r²SCAN run on Al1 Ge2 Mg1 Y1 [P3m1] finished: density of states within about 0.2 eV of the Fermi level = 0.127 states/eV per atom
SevenNet-l3i5 (machine-learned potential) run on Hg2OS [Cm] finished: bulk modulus = 67 GPa
r²SCAN run on Mg1 Sb1 Zr1 [P4/nmm] finished: resistivity times mean free path, ρλ (along c) = 706.2 10⁻¹⁶ Ω m²
r²SCAN run on Cu2ZnSiS4 [Pc], +2.4% biaxial strain in the (100) plane, other dimensions held finished: energy relative to the unstrained cell = 11.79 meV/atom, mean in-plane stress, positive in tension = 4.156 GPa
r²SCAN run on As1 In4 N3 [Pm3̄m] finished: volume = 15.4 Å³/atom
HSE06 run on Au1 Co1 P1 [P4/nmm] (remark: without LO-TO splitting) finished: top optical phonon = 390 cm-1
PBEsol run on Fe1 Ir3 [P4/mmm], +3.6% biaxial strain in the (110) plane, other dimensions held finished: mean distance to the nearest neighbour = 2.665 Å, shortest distance from Fe to its first shell of neighbours = 2.665 Å, longest distance from Fe to its first shell of neighbours = 2.761 Å
PBEsol run on beta-Cr₂N [P3̄1m] finished: lowest optical phonon at the zone centre (negative if imaginary) = 174.0 cm⁻¹